orthorhombic Cu-Al compound CuAl7 (space group Fmmm, #69)
functional: r²SCAN+SOC
D(E) averaged from about 0.2 eV below to about 0.2 eV above EF: 0.322 states/eV per atom

Au2ZrP2 (space group P-3m1)
functional: r²SCAN
volumetric mass density: 9.863 g/cc
avg. NN distance rNN: 2.500 Å
a-axis length: 4.052 Å
cell parameter along the c axis: 6.480 Å
⟨dNN⟩ (Au site, 4-fold coordination): 2.539 Å

MoCu3Al2 (space group P4/mmm)
functional: PET-OMat-S (machine-learned potential)
lowest optical phonon frequency at Γ (imaginary shown as negative): 107.0 cm^-1

monoclinic Sn5GeSi3C (space group Cm, #8), -1.5% biaxial strain in the (001) plane
functional: PET-OMat-S (machine-learned potential)
remark: without LO-TO splitting
highest-frequency Γ mode without LO–TO splitting: 526 cm^-1

Sc3AuIn2 (space group P4/mmm)
functional: PET-OMat-S (machine-learned potential)
stiffness matrix element C44: 54.03 GPa
Poisson's ratio (Voigt–Reuss–Hill average): 0.288
polycrystalline longitudinal sound velocity: 4.112 km s⁻¹
shear sound speed (polycrystalline): 2.242 km s⁻¹
Debye temperature from elastic wave velocities: 266.6 K

tetragonal CsKNa2Te2 (cesium potassium sodium telluride) (space group P4mm, #99), +1.2% biaxial strain in the (110) plane
functional: HSE
(110) out-of-plane strain: -0.835 %

trigonal SnMoS3Te (space group P3m1, #156)
functional: PBEsol+DMFT
max. long-lived d moment (PM state): 0.000 μ_B
largest instantaneous d-shell moment m_inst: 1.786 μ_B
effective mass enhancement: 1.052

CaIn2O4 (space group Cmcm)
functional: GGA-PBEsol
incompressibility: 147 GPa

hcp gold (space group P63/mmc, #194), started as hcp
functional: rSCAN
D(E) averaged from about 0.2 eV below to about 0.2 eV above EF: 0.279 states/eV per atom
mean magnitude of the group velocity on the Fermi surface: 13.97 10⁵ m/s

tetragonal Fe-Ni-Ga compound Fe5NiGa2 (space group I4/mmm, #139), -3% biaxial strain in the (100) plane
functional: HSE
atomic volume: 12.2 Å³ per atom

tetragonal Ti-Ta-Mo compound Ti2TaMo3 (space group P4mm, #99)
functional: HSE
lowest optical phonon frequency at Γ (imaginary shown as negative): -35.44 cm^-1

monoclinic H4SnN2F2 (space group C2/m, #12)
functional: RS-DDH
calculated Eg^dir: 6.490 eV

tetragonal Cd2SnSiAs4 (space group I-42m, #121), +3.6% uniaxial strain along [100], other dimensions held
functional: HSE
strain-induced change in total energy: 8.573 meV atom⁻¹
uniaxial stress σ (positive in tension): 2.884 GPa

rhombohedral Ba-Zn compound Ba2Zn3 (space group R-3m, #166)
functional: GGA-PBEsol
stiffness matrix element C33: 25.09 GPa
stiffness matrix element C44: 8.14 GPa
isotropically averaged Drude plasma energy: 3.087 eV
ab-plane unscreened plasma frequency: 3.265 eV
c-axis Drude plasma frequency: 2.694 eV
direction-averaged resistivity scaling figure of merit (ρ0λ): 19.94 10⁻¹⁶ Ω m²

monoclinic InAl3N3Sb (space group Pm, #6)
functional: GGA-PBEsol
lowest optical phonon frequency at Γ (imaginary shown as negative): 57.72 cm^-1

orthorhombic CsRb3Sr2Ca2As4 (space group Fmm2, #42)
functional: GGA-PBEsol
remark: doubtful
average high-frequency dielectric constant: 6.159
directionally averaged long-wavelength refractive index: 2.482